tetragonal W2FeRh9 [P4/mmm] by r2SCAN → Fermi-level density of states g(E_F) in the presence of SOC 0.56 per eV per atom, spin-orbit-corrected cohesive energy E_coh 5.81 eV atom⁻¹
monoclinic Hf2Ni2Cu3 [C2/m] by r2SCAN → Fermi-level density of states g(E_F) in the presence of SOC 0.60 per eV per atom, spin-orbit-corrected cohesive energy E_coh 4.98 eV atom⁻¹
orthorhombic CeCu5Au [Pnma] by r2SCAN → Fermi-level density of states g(E_F) in the presence of SOC 0.63 per eV per atom
tetragonal FeRh4Zn2Sn [P4/mmm] by r2SCAN → Fermi-level density of states g(E_F) in the presence of SOC 0.19 per eV per atom
tetragonal TiTaNiPd [P4mm] by r2SCAN → Fermi-level density of states g(E_F) in the presence of SOC 0.49 per eV per atom
LaYIrGa [Amm2] by r2SCAN → Fermi-level density of states g(E_F) in the presence of SOC 0.75 per eV per atom
orthorhombic PbBi2NpO8 [Cmmm] by r2SCAN → Fermi-level density of states g(E_F) in the presence of SOC 0.28 per eV per atom
tetragonal Sr8P5Te [I-4] by r²SCAN+rVV10 → Fermi-level density of states g(E_F) in the presence of SOC 0.58 per eV per atom
monoclinic HgPtBr5 [C2/c] by r²SCAN+rVV10 → Fermi-level density of states g(E_F) in the presence of SOC 0.06 per eV per atom
hexagonal SrPt3Ga2 [P6/mmm] by r2SCAN → Fermi-level density of states g(E_F) in the presence of SOC 0.20 per eV per atom
monoclinic Zr4Co2In4Sn [P2/m] by r2SCAN → Fermi-level density of states g(E_F) in the presence of SOC 0.28 per eV per atom
monoclinic SrAu2Al3 [C2/m] by r2SCAN → Fermi-level density of states g(E_F) in the presence of SOC 0.36 per eV per atom
orthorhombic Ag6Au2Sb [Immm] by r2SCAN → Fermi-level density of states g(E_F) in the presence of SOC 0.28 per eV per atom
monoclinic La8RuIrPt2 [P2/m] by r2SCAN → Fermi-level density of states g(E_F) in the presence of SOC 0.82 per eV per atom, spin-orbit-corrected cohesive energy E_coh 5.11 eV atom⁻¹
Au2Zn8Ga [C2/m] by r2SCAN → Fermi-level density of states g(E_F) in the presence of SOC 0.26 per eV per atom
tetragonal PaMnFeP2 [I-4m2] by r2SCAN → Fermi-level density of states g(E_F) in the presence of SOC 0.41 per eV per atom